{"formula": "Sc₂Mn₂Fe₃CoC₂", "sg": "Fmmm", "xc": "hybrid DFT (HSE06)", "density of electronic states g(E) within roughly 0.4 eV on either side of the Fermi level [states/eV per atom]": 0.321, "degree of spin polarisation around EF [%]": -9.67, "maximum atom-resolved spin moment [Bohr magnetons]": 3.136}